## Rb2NaHoF6 [I4/m]
r²SCAN results
basal-plane hole effective mass: 7.7 m0
hole mass parallel to the c-axis: 7.4 m0

## ScFeSr₂AsO₃ [#129]
r²SCAN results
basal-plane hole effective mass: 0.70 m0